r²SCAN gives Zn diffusion along the coincidence interface of Cu(001) with TiN(001) (13:9 coincidence cell, rotation angle 33.7°, TiN strained by 1.5% and 1.5%) (remark: this method missed its lab check; an idealized interface) a migration barrier of the pair of substitutional Zn and a vacancy on Cu sites (along [110]) of 0.71 eV, a migration barrier of the pair of substitutional Zn and a vacancy on Cu sites (along [-110]) of 0.71 eV, a migration barrier of the Zn interstitial or interstitialcy (along [110]) of 1.08 eV and a migration barrier of the Zn interstitial or interstitialcy (along [-110]) of 1.08 eV.